With r2SCAN, we obtain for NaBaP (space group P-62m) an E_form of -1.0 eV/atom.
With PET-OMAD-S (machine-learned potential), we obtain for Ti2WSi5Ge (space group C2) an E_form of -0.5 eV/atom.
Calculations on a sheet of TiSnS2Se2 (space group P2/m) (1-layer slab) with PBE+D3(BJ) yield an E_form of -0.7 eV/atom.
Calculations on Mg3CdN2I2 (space group Cmm2) with PBEsol yield an E_form of -0.6 eV/atom.
With PET-OMat-S (machine-learned potential), we obtain for Pt3Te2Se2S2 (space group P1) an E_form of -0.4 eV/atom.
With PBE, we obtain for Sn4GeC3 (space group P-43m) an E_form of 0.8 eV/atom.
With SevenNet-l3i5+D3(BJ) (machine-learned potential), we obtain for SiO2 (space group P6222) an E_form of -2.8 eV/atom. In experiments on SiO2 (phase not stated), the formation enthalpy is -217.5 kcal/mol (298 K, rotating bomb calorimetry).
With r2SCAN+D3(BJ)-ATM, we obtain for Na4SeSO8 (space group F222) (remark: doubtful: it includes the strain energy of another functional's geometry) an E_form of -1.8 eV/atom.
Calculations on Tl2AlInSe4 (space group I-42m) with PW91 (remark: doubtful: it includes the strain energy of another functional's geometry) yield an E_form of -0.6 eV/atom.
With PET-OMAD-S (machine-learned potential), we obtain for GeSi3C3Sn (space group P3m1) an E_form of 0.3 eV/atom.
Calculations on MoCoSi (space group Pnma) with MACE-MPA-0 (machine-learned potential) yield an E_form of -0.5 eV/atom.
Calculations on Sc3AlN4 (space group C2/m) with BLYP (remark: doubtful: it includes the strain energy of another functional's geometry) yield an E_form of -1.9 eV/atom.
With vdW-DF2, we obtain for ScAlN2 (space group C2/m) an E_form of -1.7 eV/atom.
With r2SCAN, we obtain for RbYS2 (space group R-3m) an E_form of -2.2 eV/atom.
Calculations on Co3Pt5GeSi7 (space group Pm) with LDA (remark: doubtful: it includes the strain energy of another functional's geometry) yield an E_form of -0.7 eV/atom.
Calculations on Ga4Sb3P (space group P-43m) with PET-OMat-S (machine-learned potential) yield an E_form of -0.2 eV/atom.
Calculations on Si8Ge7C (space group F-43m) with PBEsol yield an E_form of 0.1 eV/atom.
Calculations on rock-salt LaTe (space group Fm-3m) with MS2 (remark: doubtful: it includes the strain energy of another functional's geometry) yield an E_form of -1.7 eV/atom. As measured, LaTe (Fm-3m) has a formation enthalpy of -279.2 kJ/mol (298 K, Knudsen effusion mass spectrometry).
With PBE+D3(BJ), we obtain for a sheet of AlVSe2Te2 (space group Pm) (1-layer slab) an E_form of -0.3 eV/atom.
Calculations on K4I3Cl (space group Im-3m) with PET-OMat-S (machine-learned potential) yield an E_form of -1.6 eV/atom.
With revPBE, we obtain for Ga4Al2N3P3 (space group P3m1) (remark: doubtful: it includes the strain energy of another functional's geometry) an E_form of -0.3 eV/atom.
With PBE+D3(BJ), we obtain for Zr3TaTe8 (space group P2/m) an E_form of -0.7 eV/atom.
With PBE, we obtain for Mg2Cd2ZnHg3Te8 (space group Cm) an E_form of -0.4 eV/atom.
With PBE, we obtain for Pd5PtGe3 (space group Amm2) (remark: doubtful: it includes the strain energy of another functional's geometry) an E_form of -0.5 eV/atom.
Calculations on a sheet of WMoVS6 (space group Cm) (1-layer slab) with PET-OMat-S (machine-learned potential) (remark: doubtful: it includes the strain energy of another functional's geometry) yield an E_form of -0.9 eV/atom.
With PBEsol, we obtain for CeHfN2 (space group P4/mmm) an E_form of -1.6 eV/atom.
With r2SCAN, we obtain for Li2Pd3SN8 (space group R-3m) an E_form of 0.8 eV/atom.
Calculations on a sheet of Sn3PbSe4 with PBE (remark: doubtful: it includes the strain energy of another functional's geometry) yield an E_form of -0.4 eV/atom.
Calculations on Mg2Zn2STe3 (space group Pmm2) with PBEsol yield an E_form of -0.7 eV/atom.
Calculations on CrFeTe2 (space group P-3m1) with SevenNet-l3i5 (machine-learned potential) yield an E_form of 0.0 eV/atom.
Calculations on ZrNb2 (space group Fmmm) with PET-OMAD-S (machine-learned potential) yield an E_form of 0.1 eV/atom.
With PBE, we obtain for Fe2PtNi9 (space group P4/mmm) an E_form of -0.1 eV/atom.